| formula | space group | theory | E_form [eV/atom] |
|---|---|---|---|
| Zn3Ca2Sr2Si5 | P-6m2 | DFT (r2SCAN) | -0.49 |
| Al9KO14 | P2_1/c | DFT (r2SCAN) | -3.22 |
| In4CuPt2 | R-3m | DFT (r2SCAN) | -0.41 |
| BaNiIn4 | Cmcm | DFT (r2SCAN) | -0.39 |
| Mn2AgK3Br8 | P-3m1 | r²SCAN+U+rVV10 | -1.37 |
| Re2BeO8 | P-3m1 | r²SCAN+rVV10 | -1.86 |
| TiTaV2O6 | P1 | r²SCAN+U | -2.79 |
| GaRu4Hf3 | Pmmm | DFT (r2SCAN) | -0.76 |
| Ni4MoV | C2/m | DFT (r2SCAN) | -0.14 |
| IrNi2Mn | I-4m2 | DFT (r2SCAN) | -0.19 |
| CsPa(AsO4)2 | P-3m1 | DFT (r2SCAN) | -2.22 |
| NiReF6 | R-3 | r²SCAN+U | -2.33 |